Compound; Space group; Method; Field gradient Vzz (W) [×10²¹ V/m²]; Field gradient's asymmetry (W); Field gradient Vzz (Zn) [×10²¹ V/m²]; Field gradient's asymmetry (Zn); Quadrupole coupling size (Zn) [MHz]; Highest NQR line (Zn) [MHz]
ZnIrW; No. 129; r2SCAN; -3.34; 0.00; 1.65; 0.00; 4.88; 1.46